First-principles data

With optB88-vdW on rev-vdW-DF2 geometries, we obtain for an ordered monolayer of the amine C4H11N (R-NH2 → RNH2*, R = butyl) on bare anatase TiO2(101) (5.17 molecules per nm², 2 per cell) (remark: this kind of calculation missed its lab check; such changes were mostly too negative) a ΔΦ (vacuum level shift, no band bending) of -2.92 eV. Calculations on an ordered monolayer of the silanetriol C2H8O3Si (O-H* + R-Si(OH)3 → O-Si(OH)2R* + H2O, R = ethyl) on α-cristobalite SiO$_2$(101) surface with 4.9 single silanol groups per nm² (2.45 molecules per square nanometre, with 1 in the computational cell) with optB88-vdW on rev-vdW-DF2 geometries (remark: this kind of calculation missed its lab check; such changes were mostly too negative; the silanes aren't cross-linked) yield a ΔΦ (vacuum level shift, no band bending) of -0.01 eV. With r2SCAN+rVV10 on rev-vdW-DF2 geometries, we obtain for an ordered monolayer of the alcohol C8H18O (R-OH → RO* + H*, R = octyl, H* on a surface anion) on bare monoclinic HfO$_2$(001) substrate (2.53 molecules per square nanometre, with 2 in the computational cell) (remark: this kind of calculation missed its lab check; such changes were mostly too negative) a ΔΦ (vacuum level shift, no band bending) of -1.02 eV. With rev-vdW-DF2, we obtain for an ordered monolayer of the phosphonic acid C6H7O3P (R-PO(OH)2 → RPO3H* + ½ H2, R = phenyl) on bare TiN(100) (3.74 molecules per nm², 1 per cell) (remark: this kind of calculation missed its lab check; such changes were mostly too negative) a ΔΦ of 0.17 eV. With BEEF-vdW on rev-vdW-DF2 geometries, we obtain for an ordered monolayer of the thiol C6H5F9S (R-SH → RS* + H*, R = 1H,1H,2H,2H-perfluorohexyl, H* on a surface anion) on bare monoclinic WO$_3$(001) substrate (1.84 molecules per square nanometre, with 1 in the computational cell) (remark: this kind of calculation missed its lab check; such changes were mostly too negative; protons moved, so the layer isn't quite the equation's product) a ΔΦ (vacuum level shift, no band bending) of -0.44 eV. Calculations on an ordered monolayer of the silanetriol C12H12O3Si (O-H* + R-Si(OH)3 → O-Si(OH)2R* + H2O, R = biphenyl-4-yl) on hydroxylated α-Al2O3(0001), with 15.3 bridging OH per nm² (3.41 molecules per nm², 2 per cell) with BEEF-vdW on rev-vdW-DF2 geometries (remark: this kind of calculation missed its lab check; such changes were mostly too negative; the silanes aren't cross-linked) yield a ΔΦ (vacuum level shift, no band bending) of 0.57 eV. With BEEF-vdW on rev-vdW-DF2 geometries, we obtain for an ordered monolayer of the sulfonic acid C4H10O3S (R-SO3H → RSO3* + ½ H2, R = butyl) on bare Mo(110) surface (4.09 molecules per square nanometre, with 2 in the computational cell) (remark: this kind of calculation missed its lab check; such changes were mostly too negative) a ΔΦ of -2.75 eV. With optB88-vdW on rev-vdW-DF2 geometries, we obtain for an ordered monolayer of the phosphonic acid C12H27O3P (R-PO(OH)2 → RPO3H* + ½ H2, R = dodecyl) on bare W(110) surface (4.04 molecules per square nanometre, with 2 in the computational cell) (remark: this kind of calculation missed its lab check; such changes were mostly too negative; noisy by about 0.05 eV) a ΔΦ of -2.84 eV. With r2SCAN+rVV10 on rev-vdW-DF2 geometries, we obtain for an ordered monolayer of the alkene C10H20 (Si-H* + R-CH=CH2 → Si-CH2CH2R*, R = octyl) on H-terminated Si(111) (one H per surface Si atom) (5.21 molecules per square nanometre, with 2 in the computational cell) (remark: this kind of calculation missed its lab check; such changes were mostly too negative) a ΔΦ (vacuum level shift, no band bending) of -0.89 eV. Calculations on an ordered monolayer of the thiol C10H5F17S (R-SH → RS* + H*, R = 1H,1H,2H,2H-perfluorodecyl, H* on a surface anion) on clean Cu$_2$O(111) surface (2.15 molecules per square nanometre, with 2 in the computational cell) with rev-vdW-DF2 (remark: this kind of calculation missed its lab check; such changes were mostly too negative; a non-stoichiometric surface may be more stable; includes a rearrangement of the surface) yield a ΔΦ (vacuum level shift, no band bending) of -0.72 eV. With BEEF-vdW on rev-vdW-DF2 geometries, we obtain for an ordered monolayer of the alkyne C20H38 (R-C≡CH → RCC* + ½ H2, R = octadecyl) on bare Au(111) surface (4.58 molecules per square nanometre, with 1 in the computational cell) (remark: this kind of calculation missed its lab check; such changes were mostly too negative; without the herringbone reconstruction) a ΔΦ of -2.00 eV. Calculations on an ordered monolayer of the alkyne C10H18 (R-C≡CH → RCC* + ½ H2, R = octyl) on bare Co(0001) surface (5.44 molecules per square nanometre, with 2 in the computational cell) with r2SCAN+rVV10 on rev-vdW-DF2 geometries (remark: this kind of calculation missed its lab check; such changes were mostly too negative) yield a ΔΦ of -1.50 eV. With r2SCAN+rVV10 on rev-vdW-DF2 geometries, we obtain for an ordered monolayer of the thiol C11H24OS (R-SH → RS* + ½ H2, R = 11-hydroxyundecyl) on bare Cu(100) (4.51 molecules per nm², 2 per cell) (remark: this kind of calculation missed its lab check; without the metal adatoms that real thiolates bind; such changes were mostly too negative) a ΔΦ of -1.94 eV. Calculations on an ordered monolayer of the thiol C11H24S (R-SH → RS* + ½ H2, R = undecyl) on bare Pt(111) (3.75 molecules per nm², 1 per cell) with r2SCAN+rVV10 on rev-vdW-DF2 geometries (remark: this kind of calculation missed its lab check; such changes were mostly too negative) yield a ΔΦ of -2.05 eV. Calculations on an ordered monolayer of the carboxylic acid C3H6O2 (R-COOH → RCOO* + ½ H2, R = ethyl) on bare Ru(0001) surface (4.54 molecules per square nanometre, with 2 in the computational cell) with r2SCAN+rVV10 on rev-vdW-DF2 geometries (remark: this kind of calculation missed its lab check; such changes were mostly too negative) yield a ΔΦ of -1.65 eV. Calculations on an ordered monolayer of the thiol C10H5F17S (R-SH → RS* + H*, R = 1H,1H,2H,2H-perfluorodecyl, H* on a surface anion) on bare monoclinic ZrO$_2$(-111) substrate (3.38 molecules per square nanometre, with 3 in the computational cell) with r2SCAN+rVV10 on rev-vdW-DF2 geometries (remark: this kind of calculation missed its lab check; such changes were mostly too negative; protons moved, so the layer isn't quite the equation's product) yield a ΔΦ (vacuum level shift, no band bending) of 0.45 eV.